DFT results

HfPtSe2Te2 [Cm] by rVV10 → formation enthalpy -0.6 eV per atom
InZnBr3 [No. 1], neutral antisite zinc on the indium sublattice (site 2 of 2), 30-atom supercell, elemental reference states by r2SCAN meta-GGA (remark: doubtful: it includes the strain energy of another functional's geometry) → defect formation enthalpy ΔH_f 1.5 eV
BaSn2O3 [No. 74] by HSE06 hybrid DFT (remark: doubtful: it includes the strain energy of another functional's geometry) → formation enthalpy -1.8 eV per atom
ScHf5C6 [No. 12], vanadium dopant on a hafnium site (site 1 of 3), substituted fraction x = 1/20 by HSE06 hybrid DFT (remark: doubtful: it includes the strain energy of another functional's geometry) → substitution energy E_sub 1.3 eV
KBH4 [P42/nmc], (100) surface, 11.6 Å film by SG4 → ionization potential 6.3 eV
Ba2Pd6AlSb [R-3m], (11-20) surface, 13.7 Å film by r2SCAN meta-GGA → average nearest-neighbour interatomic distance 2.644 angstrom, smallest interatomic separation 2.472 angstrom
CsRb4Br5 [I4/mmm], (110) surface, 10.4 Å film by r2SCAN meta-GGA → specific surface energy 0.1 J m⁻²
Ca2LaSbO6 (001) surface [No. 14], 16.5 Å thick film by HSE06 hybrid DFT (remark: doubtful: the cells may differ in a second way, such as a distortion that only some of them made, so their differences needn't come from the stated change) → conduction band minimum below the vacuum level 1.0 eV
BaMnPF [P4/nmm], neutral H interstitial, 32-atom cell, from the pure elements by r2SCAN meta-GGA (remark: doubtful) → defect formation enthalpy ΔH_f 0.4 eV
Mg4In3Ga2 (110) surface [No. 12], 8.0 Å thick film by MS-B86bl (remark: doubtful: the cells may differ in a second way, such as a distortion that only some of them made, so their differences needn't come from the stated change) → work function Φ 3.9 eV
La4N2Se3 [No. 15], sulfur dopant on a nitrogen site, substituted fraction x = 1/8 by r2SCAN meta-GGA → lattice parameter a 13.34 angstrom, unit-cell parameter b 10.45 angstrom, c 6.760 angstrom, mean dopant–neighbour distance over the 4 closest atoms 2.728 angstrom, ΔV/V (per-atom volumes) 2.400 %
chalcopyrite copper gallium sulfide, tin dopant on a copper site, substituted fraction x = 1/8 by r2SCAN meta-GGA → substitution energy E_sub 3.2 eV